Computed values

## amorphous SiO2 slab bearing 4.1 OH per square nanometer of surface, band of the bend of OH bonded to Si (mixed with the Si-O stretch of OH bonded to Si; motion of the slab's own bonds; the 4th highest in wavenumber of 4 such; one mode per cell) at the reacting site before the step O-H* + SiMe2(NMe2)2 → O-SiMe(NMe2)2* + CH4, in-plane cell area of 1.5 nm²
r2SCAN+rVV10 results
remark: not checked against measurements; one small patch, and a learned potential made the glass; less sure, as it couples to atoms that were held
infrared band strength per cell for out-of-plane polarisation: 14 km/mol

## β-Si3N4(0001) with 6.0 NH2/nm² and 6.0 NH/nm², band of the umbrella of CH3 bonded to N (mixed with the antisymmetric deformation of CH3 bonded to Si; 2 modes per cell) at the reacting site after the step N-H* + SiMe2(NMe2)2 → N-SiMe2(NMe2)* + HNMe2, in-plane cell area of 1.5 nm²
r2SCAN+rVV10 results
remark: not checked against measurements; the product may have lower forms
infrared band strength per cell for out-of-plane polarisation: 0.8 km/mol

## (2×1) Si(001) with H termination everywhere else, band of the Si-H stretch of SiH bonded to Cl and two Si (one mode per cell) at the reacting site before the step Cl* + H* → HCl(g) (with one atom from each of two neighbouring top atoms that aren't dimerised (SiH-Cl and GeH-H); each site atom also has an outer H), in-plane cell area of 2.4 nm²
rev-vdW-DF2 results
remark: not checked against measurements
infrared band strength per cell for out-of-plane polarisation: 0.0 km/mol